Calculated properties

With ωB97X-D3(BJ), we obtain for the gas-phase abstraction Rh(EtCp)(cod) + H → Rh(cyclo[CH2CH2CHCHCH2CHCHCH])(EtCp) + H2 (cod: 1,5-cyclooctadiene) a C-H distance (reacting bond in the first reactant) of 1.10 Å, a C-H Mayer bond order (reacting bond in the first reactant) of 0.93, a Hirshfeld charge on the Rh in the first reactant of 0.35 e and a Hirshfeld charge on the C at the reaction site in the first reactant of -0.08 e.